Computed values

| Crystal | Symmetry | System | Functional | Mean distance to the closest neighbouring atom [Å] | Shortest Lu nearest-neighbour distance [Å] | Largest Lu–ligand distance in the first coordination shell [Å] |
|---|---|---|---|---|---|---|
| LiLuO₂ | I4₁/amd | (110) in-plane biaxial strain of +1.5%, no out-of-plane cell relaxation | HSE06 | 2.217 | 2.217 | 2.277 |